DFT results

| Crystal | System | Functional | Remark | Ionization potential (IP) [eV] |
|---|---|---|---|---|
| SnAs2Se4 | sheet, on the lattice of SnSc2Se4 | hybrid DFT (HSE06) | doubtful | 5.04 |
| GST124 | 2D form, strained +1% along both in-plane axes | DFT (r2SCAN) | doubtful | 4.75 |
| Ba3ICl5 | 2D form, cell parameters taken from Pb3ICl5 | RPBE | doubtful | 7.16 |
| W2SSe3 | 2D form, uniaxial strain εyy = +3%, y in-plane and ⊥ shortest lattice vector | DFT-PBE | doubtful | 5.12 |
| Pb2SSe | 2D form | HSE06@PBE | doubtful: the k-points may have missed a band edge, or a crossing of bands | 4.66 |
| tin selenide | 2D form | MS2 | - | 4.20 |
| BiSbSe3 | 2D form, strained +0.75% along both in-plane axes | PBE0@PBE | doubtful | 6.34 |
| Al2SeS | 2D form | DFT-PBEsol | - | 6.04 |
| SnPtSe4 | 2D form, strained +1.2% along both in-plane axes | DFT-PBE | - | 5.59 |
| Bi2S3 | sheet, +1.2% biaxial strain in its plane | HSE06@PBE | - | 6.82 |
| Mg2H2O3 | 2D form, strained +1.5% along both in-plane axes | DFT-PBEsol | - | 3.80 |
| W2MoS6 | 2D form | DFT-PBEsol | - | 5.81 |
| InGaSSe | 2D form, uniaxial Δa/a0 = -1%, with a the shortest lattice vector | DFT-PBE | doubtful | 5.87 |
| TiSSe | sheet | DFT-PBEsol | doubtful | 6.22 |
| tin diselenide | 2D form | DFT (r2SCAN) | - | 6.38 |
| indium monoselenide | 2D form, strained +2.4% along both in-plane axes | hybrid DFT (HSE06) | - | 6.33 |
| Bi2InSbS6 | sheet | PBEsol+D3 | doubtful | 5.89 |
| As4S3Se3 | 2D form, cell parameters taken from Sb4S3Se3 | PBE+D3 | doubtful | 5.71 |
| WMoS4 | 2D form, uniaxial strain εyy = -2%, y in-plane and ⊥ shortest lattice vector | HSE06@PBE | - | 6.00 |
| InGa5Te6 | sheet, +1.2% biaxial strain in its plane | PBE0@PBE | - | 5.79 |
| GeSc2SeTe3 | 2D form | SCAN | doubtful | 5.92 |
| TiSnS2Se2 | 2D form | DFT-PBEsol | doubtful | 5.95 |
| Ge2PBr | sheet, -2% biaxial strain in its plane | DFT (r2SCAN) | - | 5.29 |
| HfSnS4 | 2D form | DFT-PBE | - | 6.61 |
| tin disulfide | 2D form | DFT-PBE | - | 6.82 |
| Sc2SeTe2 | 2D form | hybrid DFT (HSE06) | - | 5.51 |
| InGaSe2 | 2D form, strained +1% along both in-plane axes | HSE06@PBE | - | 6.21 |
| MoSSe | 2D form, strained +2% along both in-plane axes | DFT (r2SCAN) | - | 5.73 |
| MgY2H8 | 2D form | HSEsol | - | 7.57 |
| InS | sheet, -0.8% uniaxial strain in its plane, at right angles to a shortest lattice vector | hybrid DFT (HSE06) | - | 6.91 |
| WMoSe4 | 2D form, strained +3% along both in-plane axes | DFT-PBEsol | - | 5.40 |
| gallium selenide | 2D form | PBE0@PBE | - | 6.68 |